- zincblende magnesium selenide (F-43m), neutral Mg vacancy defect, 32-atom supercell: PW91 net spin moment of the cell 2 μB, largest spin moment on one atom 0.169 μB
- B1 lead sulfide, (001) slab, 14.7 Å slab: PBEsol surface energy 0.26 J/m²